Calculated properties

atomic Ru adlayer on ruthenium (0001), slab area 1.02 × 10⁻¹⁴ cm² per cell by optB88-vdW//rev-vdW-DF2 (remark: not checked against measurements; lies above a mixture of thinner and denser layers in rev-vdW-DF2) -> E_f per adsorbate at 3.9 nm⁻² (average, referenced to bulk Ru) 0.93 eV, E_f per adsorbate at 5.9 nm⁻² (average, referenced to bulk Ru) 0.75 eV, E_f per adsorbate at 7.9 nm⁻² (average, referenced to bulk Ru) 0.52 eV, E_f per adsorbate at 9.8 nm⁻² (average, referenced to bulk Ru) 0.45 eV, E_f per adsorbate at 11.8 nm⁻² (average, referenced to bulk Ru) 0.30 eV, E_f per adsorbate at 13.8 nm⁻² (average, referenced to bulk Ru) 0.19 eV
ligand detachment step on Al3Ti(110) with Al termination (Ti(CH3C(CH2)CH3)Br3* → TiBr3* + CH3C(CH2)CH3*) by harmonic transition-state theory on rev-vdW-DF2 (remark: this method missed its lab check on barriers; the program warned about an electronic state) -> log10 of the reverse reaction rate per site in s⁻¹ at unit coverages and 300 °C 7.2